First-principles data

We ran HSE on a neutral Hf vacancy in Hf4NiSi (I422) (24-atom cell) and found that its electronic density of states near the Fermi level (within about 0.4 eV) is 0.717 states/eV per atom. When a thin (100)-oriented layer of AsFSrZn (about 8 Å thick, with Sb for the outermost As) is calculated with HSEsol, the E_vac − E_VBM is 3.6 eV. When Co substituting for Pt (site 5 of 5) in Pt7Cu5 (Pmm2) (4.76% Co) is calculated with r²SCAN (remark: doubtful), the net spin magnetization integrated over the cell is 2.975 μ_B. When a thin (110)-oriented layer of AsB (about 12 Å thick, with N for the outermost As) is calculated with GGA-PBEsol, the work function Φ is 4.8 eV.